formula; symmetry; case; measured; method; remark; result
Cd4Hg2Se3Te3; P3m1, No. 156; Sb-for-Hg substitution (next to 1 Se and 3 Te), substituted fraction x = 1/6; -; PET-OMat-S (machine-learned potential); -; substitutional energy 0.94 eV
Ba3Cu2Fe2O5Se2; Fmmm, No. 69; -; -; DFT-PBEsol; "not the ground state; doubtful: it relaxed to a cell whose proportions differ from the given one's by over 8%"; "density of states N(E) averaged over approximately EF ± 0.4 eV 0.391 states/eV per atom; spin polarization near the Fermi level -22.09 %; largest atomic spin magnetic moment 3.128 μB"
Co5Ni2; C2/m; (001) surface, 16.2 Å film; -; DFT (r2SCAN); -; "density of states N(E) averaged over approximately EF ± 0.2 eV 0.832 states/eV per atom; spin polarization near the Fermi level -68.02 %; largest atomic spin magnetic moment 2.177 μB"
Be2Zn3SSe4; I-4m2, No. 119; neutral Zn on the S site, 50-atom simulation cell; -; DFT (r2SCAN); -; "total magnetization of the cell 2 μB; largest atomic spin magnetic moment 0.215 μB"
(101)-oriented Pt4AgCu5 surface; P4/mmm, No. 123; 10.8 Å thin film; -; optPBE-vdW; doubtful: it includes the strain energy of another functional's geometry; surface energy per unit area 1.68 J m⁻²
(001)-oriented Mg2Y surface; I4_1/amd, No. 141; 6.9 Å thin film; -; DFT-PBEsol; -; workfunction 2.93 eV
tetrataenite (NiFe); -; -; a = 2.533, c = 3.582 Å (tetrataenite, tetraauricupride type, primitive tetragonal cell, Z=1); DFT-PBEsol; -; "length of lattice vector a 2.471 Å; unit cell dimension c 3.527 Å"
SrAg3Ga2; P6/mmm, No. 191; -; -; DFT-PBEsol; -; density of states N(E) averaged over approximately EF ± 0.4 eV 0.454 states/eV per atom
Ba3SrNb2O9; P-3m1, No. 164; -; -; SevenNet-l3i5 (machine-learned potential); -; "C44 50.09 GPa; Poisson's ratio (Voigt–Reuss–Hill average) 0.268; longitudinal sound speed in the polycrystalline material 5.278 km s⁻¹; transverse wave speed cT in a polycrystalline solid 2.972 km s⁻¹; Debye characteristic temperature from elastic data 387.4 K"
AgCu9; Cmmm; (100) surface, 3.6 Å film; -; hybrid DFT (HSE06); -; workfunction 4.51 eV
Tl2ReBr6; C2/m, No. 12; sheet, 2-layer slab; -; rVV10; not the ground state; magnetic moment per atom 0.33 Bohr magnetons per atom
Sn2GeSi; Ama2; (010) surface, 12.1 Å film, hydrogen-capped; -; DFT (r2SCAN); doubtful: the cell's symmetry or starting geometry may have kept it from a lower structure; excess energy per unit surface area vs. the bulk and free H2 molecules 0.519 J m⁻²
ordered Hf1.5Ti1.5MoN4; P2/m, No. 10; -; -; DFT (r2SCAN); doubtful: the cell and its end members may not have kept one structure; enthalpy of mixing ΔH_mix from the R-3m end members Ti3MoN4 and Hf3MoN4 12.84 meV/atom
(001)-oriented Hf6Fe5Ni surface; Immm, No. 71; 13.2 Å thin film; -; HISS; -; density of states N(E) averaged over approximately EF ± 0.2 eV 0.472 states/eV per atom
ordered LiBa0.5Sr0.5Sb; P-3m1, No. 164; -; -; hybrid DFT (HSE06); -; "calculated smallest direct gap 1.547 eV; hole conductivity effective mass (directional harmonic mean) 0.214 mₑ"
ordered Sn0.4Ge0.6S0.2Te0.7Se0.1; Pm, No. 6; -; -; DFT-PBEsol; -; "average distance between Se and its 3 nearest neighbours 2.716 Å; average distance between Te and its 3 nearest neighbours 2.891 Å"